Within rev-vdW-DF2, the band of the O-H stretch of hydrogen-bonded OH bonded to Si (the higher in wavenumber of 2 such; one mode per cell) at the reacting site after the step O-H* + O-Hf(OH)3* → (O)2Hf(OH)2* + H2O (earlier: HfCl4 binds at O-H and loses Cl as HCl, then H2O replaces the grafted group's Cl with OH, releasing HCl (three times)) on a-SiO2 (4.1 OH/nm²) (1.5 nm² surface cell) (remark: such values missed their lab check in r2SCAN+rVV10; one small patch, and a learned potential made the glass; the product may have lower forms) is found to have a band position (harmonic approximation) of 3272 cm-1.